Calculated properties

One triplet O2 molecule in amorphous SiOₓ with x = 1.75 (modelled as Si40O70) was studied in PBE0-D3(BJ) on r²SCAN+rVV10 geometries (remark: not checked against measurements; the glass is a bond-switching model; the search can miss sites where the gas takes an electron or reacts), where its dissolution energy at the most favourable site (referenced to the free gas, negative for binding, 5-cell median) equals -0.24 eV.

Within r²SCAN+rVV10, one He atom in amorphous MgSiO3 (remark: not checked against measurements; a learned potential made the glass) is found to have a dissolution energy at the most favourable site (referenced to the free gas, negative for binding, 5-cell median) of 0.01 eV and a zero-point-corrected solution energy at the lowest-energy site (gas-phase reference, negative when bound, median over 5 cells) of 0.05 eV.

One H2O molecule in non-crystalline La₂Si₂O₇ was studied in PBE0-D3(BJ) on r²SCAN+rVV10 geometries (remark: not checked against measurements; a learned potential made the glass; for the intact gas, which may also react with the glass; in some cells counted from a lower form of the glass, or a lower site may be missing, or the energy may include a settling of the glass), where its dissolution energy at the most favourable site (referenced to the free gas, negative for binding, 5-cell median) equals -1.01 eV.

Within r²SCAN+rVV10, one Ne atom in non-crystalline Sc₂O₃ (remark: not checked against measurements; a learned potential made the glass) is found to have a dissolution energy at the most favourable site (referenced to the free gas, negative for binding, 5-cell median) of 0.75 eV and a zero-point-corrected solution energy at the lowest-energy site (gas-phase reference, negative when bound, median over 5 cells) of 0.78 eV.

Within r²SCAN+rVV10, one NO molecule in porous low-k organosilicate glass (SiCOH) with two methyl groups per three Si atoms (simulated as Si₂₇C₁₈O₄₅H₅₄) (remark: not checked against measurements; the glass is a bond-switching model; the search can miss sites where the gas takes an electron or reacts) is found to have a dissolution energy at the most favourable site (referenced to the free gas, negative for binding, 5-cell median) of -0.25 eV and a zero-point-corrected solution energy at the lowest-energy site (gas-phase reference, negative when bound, median over 5 cells) of -0.23 eV.